First-principles data

crystal; case; theory; remark; result
hydroxylated (101) surface of α-cristobalite SiO2, 4.9 OH nm⁻², all single silanols; reaction O-H* + SiMe3Cl + H2O → O-SiMe3* + HCl + H2O (first ligand exchange), lateral cell area of 1.63 nm²; rev-vdW-DF2//r²SCAN+rVV10; not checked against measurements; "adsorption energy of both molecules together, before reaction, negative if bound -1.19 eV; energy of the separated products relative to the separated reactants -0.21 eV; reaction energy at the most stable site found, from separated reactants to separated products -0.27 eV; ΔE_rxn from the separated reactants to the adsorbed products, prior to desorption -0.98 eV; combined desorption energy of both gas-phase products 0.77 eV"
Si(100)-(2×1):H with one H on each dimer atom; etch step (*Si)2(*SiH)SiH + H2O(g) + NH3(g) → (*Si)2(*SiH)Si(OH) + H2(g) + NH3(g) (H2O replacing H, with NH3 as the proton's relay), A = 1.18 nm² per surface cell; RPBE//r²SCAN+rVV10; not checked against measurements; "total binding energy of the two co-adsorbed molecules before reaction (negative if bound) 0.03 eV; ΔE (separated reactants → separated products) -0.39 eV; ΔE_rxn (separated reactants → adsorbed products, before desorption) -0.16 eV; desorption energy of the two gaseous products together -0.23 eV"
β-Si3N4(10-10) with 4.5 × 10¹⁴ NH2/cm² and 4.5 × 10¹⁴ NH/cm²; etch step (*N)3Si(NH2) + HF(g) + HF(g) → (*N)2SiF(NH2) + *NH + HF(g) (HF breaking the Si-N back bond, with a second HF as the proton's relay), 1.32 nm² slab model; HSE06-D3(BJ)//r²SCAN+rVV10 with a CCSD(T) cluster correction; "not checked against measurements; a lower adsorbed state, with the proton already passed, may exist; a proton is already shared or passed in the adsorbed state"; total binding energy of the two coadsorbed reactants relative to the free molecules and surface (negative if bound) -1.61 eV